DFT results

monoclinic Gd2IrO6 in P2/c, No. 13 | r²SCAN (remark: the magnetic order is undecided) | total magnetic moment per atom: 0.0 μ_B/atom
SmTaON2 in P212121 | r²SCAN (remark: 4f moments left out) | total magnetic moment per atom: 0.0 μ_B/atom
PbCd16Ge15N32 in P1 | r2SCANh | total magnetic moment per atom: 0.0 μ_B/atom
orthorhombic WReOs2 in Cmcm, No. 63 | r²SCAN | total magnetic moment per atom: 0.0 μ_B/atom
rhombohedral Th2GeTe in R-3m, No. 166 | PBEsol | total magnetic moment per atom: 0.0 μ_B/atom
tetragonal CaY4Bi4Te in I4/mmm, No. 139 | r²SCAN | total magnetic moment per atom: 0.0 μ_B/atom
rhombohedral Y3BiO6 in R-3, No. 148 | r²SCAN | total magnetic moment per atom: 0.0 μ_B/atom
Ag2GeTeO6 in R3 | r2SCAN+rVV10 | total magnetic moment per atom: 0.0 μ_B/atom
CaMg9Si10As20 in I-4 | r²SCAN | total magnetic moment per atom: 0.0 μ_B/atom
trigonal AgHfTi2S6 in P-31m, No. 162 | r²SCAN | total magnetic moment per atom: 0.0 μ_B/atom
C3S2 in Cmce | r2SCAN+rVV10 | total magnetic moment per atom: 0.0 μ_B/atom
orthorhombic SnSO4 in Cmcm, No. 63 | r²SCAN | total magnetic moment per atom: 0.0 μ_B/atom
TiNb2C3 in Immm | r²SCAN | total magnetic moment per atom: 0.0 μ_B/atom
trigonal Mg9W12(OH)2S24Br16 in P3, No. 143 | r²SCAN | total magnetic moment per atom: 0.0 μ_B/atom
tetragonal Cu2TiF6 in P42/mnm, No. 136 | r²SCAN | total magnetic moment per atom: 0.0 μ_B/atom
monoclinic Sr11CaGdBi11Cu12S36 in Pm, No. 6 | r²SCAN (remark: the magnetic order is undecided) | total magnetic moment per atom: 0.1 μ_B/atom
Cd3Be12PoTe14 in Imm2 | r²SCAN | total magnetic moment per atom: 0.0 μ_B/atom
triclinic Be6Ga8AlSi6B3N24 in P1, No. 1 | HSEsol | total magnetic moment per atom: 0.0 μ_B/atom
tetragonal SnGe2Si in I-42d, No. 122 | r²SCAN | total magnetic moment per atom: 0.0 μ_B/atom
Ba2CuS3 in Immm | r2SCAN+rVV10 | total magnetic moment per atom: 0.0 μ_B/atom
hexagonal ZrW3N6 in P63/mcm, No. 193 | r²SCAN | total magnetic moment per atom: 0.0 μ_B/atom
monoclinic CdZn3I6 in P21/m, No. 11 | r2SCAN+rVV10 | total magnetic moment per atom: 0.0 μ_B/atom
orthorhombic Ba2Cu2Ga in Immm, No. 71 | PBEsol | total magnetic moment per atom: 0.0 μ_B/atom
rhombohedral La4SeSI4 in R-3m, No. 166 | optB86b-vdW | total magnetic moment per atom: 0.0 μ_B/atom